Computed values

Compound; System; Functional; Quadrupole coupling eQVzz/h of ⁶⁹Ga [MHz]; Net spin on the atom (in its Voronoi cell) [electrons]
wurtzite gallium nitride; P_N–V_N complex, charge 0, spin 1/2, about Cs symmetry, nucleus: Ga with 3 N at 1.96 to 1.97 Å and 1 Ga at 2.65 Å, 3.2 Å from the atom with the most spin; DD-PBE0 on HSE06 geometries; 21.2; 0.107